Computed values

* NiAl in Pm3̄m, in uniaxial strain normal to (111), lateral lattice held: DFT (r2SCAN) d(Ni–Al) of the most stretched bond at tensile strain ε = 0% 2.477 Å, d(Ni–Al) of the most stretched bond at tensile strain ε = 1.2% 2.507 Å, d(Ni–Al) of the most stretched bond at tensile strain ε = 3% 2.552 Å, d(Ni–Al) of the most stretched bond at tensile strain ε = 6% 2.626 Å, d(Ni–Al) of the most stretched bond at tensile strain ε = 9% 2.700 Å, d(Ni–Al) of the most stretched bond at tensile strain ε = 12% 2.774 Å